Simulation summary

- tetragonal K2RuClBr5 in No. 107: PET-OMat-S (machine-learned potential) lowest optical phonon frequency at Γ (imaginary shown as negative) -26.93 cm^-1